First-principles data

bare W(110) slab, reaction MoCp2H2 → MoH(C5H5)2* + H* (MoCp2H2 = bis(cyclopentadienyl)dihydridomolybdenum) at a full inhibitor layer of acetylacetone (enol) (bound by Hacac → C5H7O2* + ½ H2; 2.7 per nm²), less one molecule per cell,, 1.48 nm² cell
functional: r²SCAN+rVV10
remark: an unconfirmed saddle
Bader charge of the reacting W atom at the transition state: 0.32 e
Bader charge of the reacting Mo atom at the transition state: 0.90 e
Bader charge of the reacting H atom at the transition state: -0.42 e

amorphous WO3 surface bearing 4.1 OH groups per square nanometer, a model of the native oxide on W metal, reaction Ru(cymene)(chd) → C16H21Ru* + H* (by C-H scission; Ru(cymene)(chd) = (1,3-cyclohexadiene)(p-cymene)ruthenium), 1.46 nm² cell
functional: r²SCAN+rVV10
remark: one patch of a glass that a learned potential made
Bader charge of the reacting W atom at the transition state: 2.86 e
Bader charge of the reacting O atom at the transition state: -0.98 e
Bader charge of the reacting C atom at the transition state: -0.43 e
Bader charge of the reacting H atom at the transition state: 0.34 e